Calculated properties

crystal & space group & system & theory & remark & result \\
\hline
gaseous SbHCl2 & - & name: dichlorohydridoantimony & binary-encounter-Bethe (BEB) theory on G0W0 levels//ωB97X-D3(BJ) & not checked against measurements & total electron ionization cross section at 12 eV 0.340 Å²; total electron ionization cross section at 15 eV 2.16 Å²; total electron ionization cross section at 20 eV 5.24 Å²; total electron ionization cross section at 30 eV 9.08 Å²; total electron ionization cross section at 50 eV 11.7 Å²; total electron ionization cross section at 70 eV 11.8 Å² \\
baddeleyite-type HfO$_2$ & - & complex of Cu in an interstitial position and Si replacing Hf ($\mathrm{Cu_{i}}$–$\mathrm{Si_{Hf}}$), defect charge +2, C1 point symmetry & RPBE at r2SCAN's lattice & - & minimum Si-O bond distance at the defect site 1.675 Å \\
NbN & P$\bar{6}$m2 & $\mathrm{Au_{i}}$ migration & PBEsol on r2SCAN geometries & not checked against measurements & migration barrier within the (001) plane 2.26 eV; activation energy for migration in three dimensions 3.27 eV; formation energy of the highest transition state for Au migration, referenced to bulk Au 15.29 eV; energy of the true interstitial relative to the lowest-energy configuration, in which it occupies a host site 1.29 eV; interstitial migration energy E$_m$ along a path that never takes a substitutional site 1.98 eV \\
complex between the products MoH$_2$(O)$_2$ and HCl of the gas-phase MoH(O)$_2$Cl + H$_2$ protolysis & - & S = 0 & ωB97X-D3(BJ) & - & d(H–Cl) for the bond formed by the reaction 1.29 Å; bond order (Mayer) of the H–Cl bond formed on going from reactants to products 0.95 \\